At the r2SCAN with semicore states level, a Ga atom (bonded to 5 O at 1.85 to 2.05 Å) in amorphous InGaZnO4 of low density (5.53 g/cm³) (defect-free, quenched sample 5) (remark: such values missed their lab check; a learned potential made the glass) shows a NQCC C_Q for Ga-71 of -23.6 MHz.
At the r²SCAN level, Mo substituting for Si at the coincidence interface of tetragonal MoSi2(110) with N-terminated wurtzite AlN(000-1) (substituting on the most compressed Si site, one antisite atom per 0.71 nm², matched at 4:9 surface cells, rotated by 0.1°, AlN strained by -2.8% and -3.1%) (remark: not checked against measurements; an idealized interface, with no sites tried inside the AlN) shows a segregation energy E_seg (zero: solute substituting in bulk MoSi2, negative: bound) of -1.04 eV.